Calculated properties

According to rSCAN, CaAl2C2 (P-3m1) (at 2 GPa) has a calculated minimum direct energy gap of 2.192 eV.

According to HISS, BaSrS2O6 (R-3) (on the lattice of BaSrSe2O6) has a calculated minimum direct energy gap of 6.589 eV.